Calculated properties

Calculations on NaTi2Cd2C (space group P63/mmc, #194) with r²SCAN yield a density ρ of 5.54 g/cc, an energy relative to competing phases of 51 meV per atom, a cohesive energy (E_coh) of 3.78 eV/atom and a total density of states (TDOS) at E_F of 0.59 per eV per atom.
With r²SCAN, we obtain for Sc2CuGa8 (space group P4/mmm, #123) a shear modulus of 36 GPa and a Young's modulus of 95 GPa.
With r²SCAN, we obtain for TiReF8 (space group Cmmm) an average volume per atom of 12 Å^3/atom.
Calculations on Li2IrTl (space group Fm-3m, #225) with r²SCAN yield an average volume per atom of 14 Å^3/atom.
Calculations on PdRhTe (space group Pnma, #62) with r²SCAN yield a net magnetization of 0.0 Bohr magnetons per atom.
Calculations on VAsO4 (space group I41md) with r2SCAN+U yield a net magnetization of 0.0 Bohr magnetons per atom.
With r2SCAN+rVV10, we obtain for Sr2PbSnS4 (space group P2/m, #10) a net magnetization of 0.0 Bohr magnetons per atom.
Calculations on Pb3P2S8 (space group P213) with r2SCAN+rVV10 yield an average volume per atom of 25 Å^3/atom.
With r2SCAN+rVV10, we obtain for CsMoCl4 (space group Cmcm, #63) a density ρ of 3.26 g/cc and a cohesive energy (E_coh) of 3.57 eV/atom.
With HSE, we obtain for MgAu2O4 (space group I41/a, #88) a computed E_g of 2.9 eV.
Calculations on Nb2B5 (space group C2/m) with GGA-PBE yield an average volume per atom of 10 Å^3/atom.
Calculations on CsMg4Bi3 (space group P4/mmm) with GGA-PBE yield a net magnetization of 0.0 Bohr magnetons per atom.